Computed values

L12 Pt$_{3}$Mg was studied in GGA-PBEsol, where its mean density of states in a window of roughly ±0.4 eV centred on E$_{F}$ equals 0.761 states/eV per atom, its modulus of rigidity (Hill average) equals 95.24 GPa, its Young's modulus (Voigt–Reuss–Hill average) equals 248.6 GPa, its single-crystal elastic constant C11 equals 297.4 GPa, its single-crystal elastic constant C12 equals 170.1 GPa and its single-crystal elastic constant C44 equals 124.8 GPa. Mn$_{2}$SbVO$_{6}$ (P2$_{1}$/c) was studied in HSE (remark: not the ground state), where its highest spin moment of any atom equals 4.408 μB. Within PET-OMat-S (machine-learned potential), Y$_{3}$Ca$_{2}$LiS$_{6}$ (C2/m) is found to have a polycrystalline transverse sound velocity of 3.467 km s⁻¹ and a Debye temperature Θ$_{D}$ from the average sound velocity of 411.0 K. the AlTi$_{2}$HfN(110) surface (Cmcm) (6.0 Å film) was studied in SevenNet-l3i5 (machine-learned potential), where its surface energy σ equals 1.51 J/m^2. Within vdW-DF3-opt2, P substituting for S (site 2 of 3) in Pb2STe (P1) (1 in 6) (remark: doubtful: it includes the strain energy of another functional's geometry) is found to have a ΔE$_{sub}$ of 1.90 eV. ZnCdSeTe (Cm) was studied in MACE-MPA-0+D3(BJ) (machine-learned potential), where its mean atomic volume equals 28.8 Å³ per atom. Within HSE, AgYCa$_{2}$Se$_{4}$ (P2/m) is found to have an average distance between Ca and its 6 nearest neighbours of 2.957 Å. A substitutional P impurity at the As site (site 4 of 4) in GaIn$_{7}$As$_{4}$Sb$_{4}$ (Pm) (1 in 8) was studied in B3LYP, where its calculated electronic gap between occupied and empty levels equals 0.138 eV. Sn$_{2}$Cu$_{2}$AuPd (Imma) was studied in PET-OMat-S (machine-learned potential), where its formation enthalpy equals -0.17 eV per atom. Within PBEsol+DMFT, a substitutional Co impurity at the In site (site 1 of 2) in InSb (Cmcm) (16.7% Co) is found to have a max. long-lived d moment (PM state) of 0.465 μB and a largest instantaneous d-electron local moment of 1.470 μB. Within GGA-PBEsol, the Al$_{2}$CaO$_{4}$(010) surface (P2$_{1}$/m) (7.5 Å film) is found to have an ionisation energy of 5.47 eV. A neutral Ni vacancy in Ni2PtRuSi8 (P-1, #2) (36-atom cell, from the pure elements) was studied in GGA-PBEsol, where its defect formation enthalpy ΔH$_{f}$ equals 2.71 eV. Within GGA-PBEsol, Na substituting for Ag in chalcopyrite AgAlS2 (I-42d) (1 in 10) is found to have a ΔE$_{sub}$ of -1.65 eV. Within r2SCAN50+SOC, neutral antisite Zr on the Sn sublattice (site 2 of 2) in Sn$_{2}$ZrHf$_{2}$S$_{10}$ (Cm) (30-atom cell) is found to have a calculated largest gap near E$_{F}$ of 3.618 eV and a calculated electronic gap between occupied and empty levels of 3.618 eV. AlBPSb (P3m1) was studied in HSE, where its B$_{0}$ equals 95 GPa. A neutral Al vacancy (next to 6 Al, 2 Ga and 4 Zn) in Zn2Ga2Al3 (P-1) (28-atom cell) was studied in r²SCAN, where its mean density of states in a window of roughly ±0.4 eV centred on E$_{F}$ equals 0.345 states/eV per atom. Within HSE, GaAlTeSe$_{4}$ (I$\bar{4}$) is found to have a D$_{calc}$ of 4.742 g cm⁻³, an average nearest-neighbor distance of 2.473 Å, a unit cell dimension a of 7.686 Å, a unit-cell parameter c of 6.405 Å, an average distance between Al and its 4 nearest neighbours of 2.413 Å and an average distance between Ga and its 4 nearest neighbours of 2.428 Å. Within DFT-LDA, a substitutional Pb impurity at the Bi site in BiPt$_{2}$Se$_{3}$ (R$\bar{3}$m) (1 in 4) is found to have a mean density of states in a window of roughly ±0.4 eV centred on E$_{F}$ of 0.419 states/eV per atom. A substitutional Au impurity at the Pt site in PtSrBa (F$\bar{4}$3m) (1 in 8) was studied in GGA-PBEsol (remark: doubtful), where its cell spin magnetic moment equals 0.453 μB and its highest spin moment of any atom equals 0.017 μB. A sheet of Mo$_{2}$NbS$_{2}$Se$_{4}$ (Cm) (1 layer) was studied in HSE12s, where its calculated band gap equals 0.00 eV. Within GGA-PBEsol, a (11-20) film of SnPdSe$_{2}$ (about 8 Å thick (on the ordered crystal's own axes), with Ge for the outermost Sn) is found to have a mean density of states in a window of roughly ±0.2 eV centred on E$_{F}$ of 0.601 states/eV per atom. the Al$_{5}$Cu$_{4}$Ni(101) surface (P4/mmm) (8.7 Å film) was studied in HSE, where its calculated band gap equals 0.00 eV. Within GGA-PBEsol, a substitutional Zr impurity at the vanadium site (site 2 of 3) in V$_{5}$Ba$_{5}$O$_{14}$ (P$\bar{3}$m1) (1 in 5) is found to have a mean density of states in a window of roughly ±0.4 eV centred on E$_{F}$ of 0.348 states/eV per atom, a near-E$_{F}$ spin polarization of 71.11 %, a cell spin magnetic moment of 4 μB and a highest spin moment of any atom of 1.172 μB. NbBi$_{3}$O$_{7}$ (C222$_{1}$) was studied in HISS, where its calculated largest gap near E$_{F}$ equals 3.538 eV and its calculated electronic gap between occupied and empty levels equals 3.538 eV.